First-principles data

With vdW-DF2, we obtain for AlO in Imm2 (-2% biaxial strain in the (010) plane) a hole mass (harmonic mean over directions) of 1.557 m_e, an energy relative to the unstrained cell of 8.462 meV/atom and a mean in-plane stress, positive in tension of -4.422 GPa.
With MS2, we obtain for Co2Al3 in P-3m1 (remark: doubtful: it includes the strain energy of another functional's geometry) an energy of formation of -0.4 eV/atom.
Calculations on C5H4N2O2 in P21/m with PBEsol+D3(BJ) yield a theoretical smallest direct gap of 2.693 eV.
With DFT (LDA), we obtain for GaAlN2 in Cm (-0.75% biaxial strain in the (100) plane) a mean electron mass of 0.25 m_e.
Calculations on Mg2InSbO6 in R3 with PBEsol+D3(BJ) yield an energy of formation of -2.1 eV/atom.
With DFT (r2SCAN), we obtain for TcPt3O6 in Cmmm a longest distance from O to its first shell of neighbours of 2.506 Å.
With rMGGAC, we obtain for CH4N2S in P-421m (remark: doubtful) a hole mass (harmonic mean over directions) of 2.422 m_e.
With DFT-PBEsol, we obtain for YLuC3N6 in R3 (on the lattice of LuScC3N6) a median energy of the optical transitions of 6.483 eV.
With rev-vdW-DF2, we obtain for P2S3O2 in C2/c an energy of formation of -0.3 eV/atom.
Calculations on Ba2TaPt4Si3 in P-4m2 with PET-OMat-S (machine-learned potential) yield an elastic constant C44 of 44.72 GPa, a Poisson's ratio (Hill average) of 0.341, a longitudinal speed of sound in a polycrystal of 3.565 km/s, a transverse speed of sound in a polycrystal of 1.750 km/s and an elastic Debye temperature of 213.8 K.
With hybrid DFT (HSE06), we obtain for Ti2WAl3 in Cmmm a density of states within about 0.2 eV of the Fermi level of 0.520 states/eV per atom.
With PBEsol+D4, we obtain for CsHS in P21/m a volume of 29 Å³/atom.
With r2SCAN+D3(BJ), we obtain for V2Nb2S5Se3 in Pm (no spin) (remark: doubtful: it includes the strain energy of another functional's geometry) an energy relative to the ferromagnetic start of 196.9 meV per V atom.
Calculations on Pd6AuPt in P4/mmm with PET-MAD-S 1.6 (machine-learned potential) yield a bulk modulus of 168 GPa.
With DFT (r2SCAN), we obtain for Ce2Cu2O2TeS in Imma a density of states within about 0.4 eV of the Fermi level of 0.732 states/eV per atom, a spin polarisation near the Fermi level of 98.30 % and a largest spin moment on one atom of 0.961 μB.
With WC, we obtain for CdTiN2 in P3m1 a theoretical smallest direct gap of 0.629 eV.
Calculations on Mg6O5Se in C2/m with hybrid DFT (HSE06) yield an energy of formation of -2.4 eV/atom.
With EAM (force field), we obtain for Co5Pt4Ni in Pmmm a lowest optical phonon at the zone centre (negative if imaginary) of 36.61 cm⁻¹.
With DFT-PBEsol, we obtain for BaAgBr6 in R-3m a density of states within about 0.2 eV of the Fermi level of 0.352 states/eV per atom.
Calculations on HgZn2S2Se in P3m1 with MACE-MPA-0 (machine-learned potential) yield a shear modulus (Hill average) of 20.55 GPa, a Young's modulus (Hill average) of 54.73 GPa, an elastic constant C11 of 81.88 GPa, an elastic constant C12 of 33.45 GPa, an elastic constant C13 of 38.00 GPa and an elastic constant C33 of 110.6 GPa.
Calculations on Ti3NbRu3Co in P4mm with DFT (r2SCAN) yield a net moment of 0.2 μB/atom.
With rev-vdW-DF2, we obtain for HfSnS2Te2 in Imma (-2.4% biaxial strain in the (001) plane) a volume of 27 Å³/atom.
Calculations on TlInBiH in P3m1 with r2SCAN+rVV10 yield a bulk modulus of 29 GPa.
With AM05, we obtain for Y3Ni2Ag3 in P-62m a density of states within about 0.2 eV of the Fermi level of 0.718 states/eV per atom.
With DFT (r2SCAN), we obtain for Cu2InAlO4 in P2/m (-0.5% biaxial strain in the (100) plane) a volume of 12 Å³/atom.
Calculations on FeCo3 in P63/mmc with PET-OMat-S (machine-learned potential) yield an energy of formation of 0.0 eV/atom.
Calculations on BaCo2Si2 in I4/mmm with RPA@r2SCAN (remark: doubtful: it includes the strain energy of another functional's geometry) yield an energy of formation of -0.4 eV/atom.
Calculations on Cr4CoRh in F-43m with SevenNet-l3i5 (machine-learned potential) yield a longitudinal speed of sound in a polycrystal of 6.097 km/s, a transverse speed of sound in a polycrystal of 3.065 km/s and an elastic Debye temperature of 442.2 K.
With HSE06+BSE, we obtain for SrPbHf2O6 in Imm2 (+1.5% biaxial strain in the (100) plane) a reflectance at 589 nm of 16.75 % and a refractive index at 589 nm of 2.386.
With DFT (LDA), we obtain for SrGe2I6 in C2/m a mean electron mass of 0.42 m_e.
With DFT (LDA), we obtain for MnSb4Se7 in C2/m (spins 120° spiral) a net moment of 0.0 μB/atom.
With HSE06+D3(BJ), we obtain for C4Cl3CoO4Ge in R3 (at 1.5 GPa) a theoretical smallest direct gap of 4.661 eV.